With r2SCAN+rVV10, we obtain for a neutral Te vacancy in Ba4Sb2Te (Cc) (Te-rich) an energy of formation of 4.7 eV.